DFT results

Formula & Symmetry & System & Functional & Remark & Result \\
\hline
dissociation of adsorbed H2 into 2 adsorbed H on Si-terminated NiSi2(111) precovered with Si at 15.6 atoms/nm² & - & supercell area of 1.15 nm² & rev-vdW-DF2 & - & H–H distance at the transition state (breaking bond) 1.08 Å; magnitude of the TS imaginary frequency with the slab atoms held fixed 1289 cm^-1; net QTAIM charge on the adsorbate in the transition state -0.42 e; ZPE difference between transition state and initial state -0.03 eV \\
aqueous HF2⁻-induced Si–Si bond cleavage in Si(OH)3–SiH2CH3, a cluster model for Si:C & - & microsolvated by 3 extra waters, 1 mol/L etchant, associative route & ωB97M-V/C-PCM//B3LYP-D4 & this method missed its lab check & Gibbs free energy barrier at 25 °C (largest rise from the reactants or any preceding minimum) 83.9 kJ mol⁻¹; decadic logarithm of the Eyring–Polanyi rate per bond in s⁻¹ at 25 °C with etchant at 1 mol dm⁻³ -1.9 \\
hexagonal lanthanum(III) oxide & P-3m1 & nitrogen-on-oxygen substitution, total spin moment of 1 μB in the +2 charge state and 0 μB in the +1 charge state & r2SCAN meta-GGA & one charge is never the lowest (negative U); the host also self-traps holes; such energies were too low in their lab check & photon energy of vertical emission on hole capture at charge +1, if radiative 0.14 eV; E_abs for hole photoemission to the valence band from q = +2 (vertical) 2.47 eV \\
SiH2CH3 adsorbed on the Si-terminated Mo3Si(110) surface pre-covered by 17.7 Mo nm⁻² & - & supercell area of 1.35 nm² & RPBE//rev-vdW-DF2 & the same calculation in rev-vdW-DF2 missed its lab check on clean surfaces; an adsorbed state may be short-lived & ΔE_f (vs. CH4(g), SiH4(g), H2(g)) -1.08 eV; ΔE_ads relative to the clean surface (positive = weaker adsorption) -0.67 eV \\
cubic scandium(III) oxide & - & magnesium-on-scandium substitution, Sc sublattice position coordinated by 6 O atoms, mean separation 2.12 Å, total spin magnetization 2 μB (charge state +1), 1 μB (charge state 0) & HISS & the same atoms are lower as another defect; the host itself traps this carrier about as well; this method missed its lab check & trap level E_t − E_v (+1/0) 1.02 eV; trap depth E_c − E_t (+1/0) 5.63 eV \\
C2H6 adspecies on the Al termination of NiAl(100) & - & - & optB88-vdW//rev-vdW-DF2 & the same calculation in rev-vdW-DF2 missed its lab check on binding energies & Gibbs free energy change on adsorption (harmonic) at 200 °C and 10 Pa 0.68 eV; Gibbs free energy change on adsorption (harmonic) at 300 °C and 10 Pa 0.85 eV; Gibbs free energy change on adsorption (harmonic) at 400 °C and 10 Pa 1.03 eV \\
amorphous oxide of In and Zn in the atomic ratio 5:1 & - & In atom (bonded to 5 O; 2.98 Å from the defect) at an O vacancy holding two H (charge +2; as one H on metal and a hydroxyl; the missing O was bonded to 2 In and 1 Zn; nearest metals Zn at 1.8 Å, In at 2.2 Å, In at 2.5 Å, In at 3.4 Å and In at 3.4 Å) & HSE06 on r²SCAN geometries & such values missed their lab check, which had only other elements; a learned potential made the glass & ¹¹⁵In quadrupolar coupling constant C_Q 219 MHz \\
alpha-quartz SiO2 & P3221 & S on O's site next to Zr on Si's site, net spin 0 μB at charge 0 and 1 μB at charge -1 & DD-r²SCAN & such values missed their lab check & free-to-bound emission linewidth at 0 K (hole capture in charge state -1) 0.58 eV \\
Na-substituted CdTe (F-43m, 6.25% Na occupancy on the Cd site, 9.0×10²⁰ cm⁻³) & - & without spin-orbit coupling, r2SCAN+rVV10 cell size and shape kept as before doping, periodically spaced neutral dopants & r2SCAN meta-GGA & not checked against measurements & ΔE_VBM (doped minus undoped, host cores aligned) 0.064 eV; VBM spectral weight 97 %; sodium character of the valence band edge 0.1 %; host-core-aligned shift of the conduction band minimum (CBM) with doping 0.196 eV; Bloch character retained by the conduction band edge 94 %; percentage contribution of sodium to the conduction band minimum (CBM) 0.4 % \\
MoS2 monolayer with S partially exchanged for O (2.9 × 10¹⁴ cm⁻²) & - & recoil ejection of MoO2 from the surface, kick along the outward normal to the entire MoO2 group with the ligands it shares with neighbours, 4 Mo–S and 4 O–Mo surface bonds, Mo 1.66 Å beneath the top atom, cell area 1.40 nm², 0 K & r²SCAN molecular dynamics & not checked against measurements; it probably has to squeeze past another atom; the threshold for a recoil of one of its atoms alone could be quite different & threshold recoil energy 18.7 eV; ratio of threshold recoil energy to frozen-atom removal energy 1.10 \\
fluorinated monoclinic HfO2(-111), with 18.3 F per nm² & - & surface Hf atom (bonded to 3 O and 4 F, and to C of the adsorbate; 2.2 Å below the adsorbate-free surface's top heavy atom) beside intact adsorbed AlEt3, coverage 0.76 per nm² & r²SCAN on r²SCAN+rVV10 geometries & the surface is metastable, as it has a lower form; partly dissociated, with a bond stretched by over 18%; a bond of the surface opens; less sure, as electrons probably drifted into a level that the hole pulls down & q_Bader(Hf) with the core hole (hole charge included) 2.67 e \\
Al3GaP4 & P-43m & iron-on-aluminum substitution, ordered alloy & r2SCAN meta-GGA & - & Bader charge on Fe for defect charge state q = 0 0.95 e; Bader charge on Fe for defect charge state q = -1 0.81 e \\
wurtzite aluminum nitride & - & pair made of a zirconium-on-aluminum substitution and a silicon-on-aluminum substitution, charge +1, spin 1/2, about C1 symmetry, nucleus: Al with 4 N at 1.88 to 1.90 Å, 3.28 Å from the atom with the most spin & HSE06 hybrid DFT & - & ²⁷Al C_Q -1.80 MHz; η_EFG 0.76; site spin magnetisation (Voronoi-cell integration) 0.009 electrons; spin-up minus spin-down s occupation in the atom's PAW sphere 0.001 electrons; PAW-sphere p spin population of the atom 0.002 electrons; d-orbital spin population in the atom's PAW sphere 0.001 electrons \\
isolated Ga atom dissolved in compacted a-SiO2 & - & charge state +1, E_F at midgap, averaged over the lowest-energy site of each cell & DD-PBE0 on r²SCAN geometries & not checked against measurements; the glass is a bond-switching model & dissolution energy with respect to a free Ga atom -2.12 eV \\
reaction Ni(tmeda)Cl2* + SiI3* → Ni(tmeda)Cl* + SiClI3* on Ni/Si-terminated NiSi(010) (axes b < a < c) & - & tmeda: tetramethylethylenediamine & rev-vdW-DF2 & this method missed its lab check; an adsorbate has partly split; the surface itself rearranges; a reactant or product has no intact minimum; further bonds break past the saddle & activation barrier from reactants adsorbed at infinite separation 0.66 eV \\
an O vacancy in amorphous SnO2 & - & mean over sites & HSE06 + transition-state theory with r²SCAN prefactors & a learned potential made the glass; not checked against measurements; leaves out hops that are too fast for the theory, which lowers the mean & lg(k/s⁻¹) of lowest-barrier vacancy hopping at 100 °C in charge state +2 2.0; lg(k/s⁻¹) of lowest-barrier vacancy hopping at 250 °C in charge state +2 5.2; lg(k/s⁻¹) of lowest-barrier vacancy hopping at 400 °C in charge state +2 6.9 \\